Calculated properties

At the EAM (force field) level, rhombohedral AgMg in R-3m (remark: doubtful: it relaxed to a cell whose proportions differ from the given one's by over 8%) shows a lowest Γ-point phonon frequency excluding acoustic modes (imaginary reported as negative) of 91.78 cm^-1.

According to PET-OMat-S (machine-learned potential), trigonal Cu<sub>5</sub>Nb<sub>2</sub>Ti<sub>3</sub> in P3m1 has a lowest Γ-point phonon frequency excluding acoustic modes (imaginary reported as negative) of -45.10 cm^-1.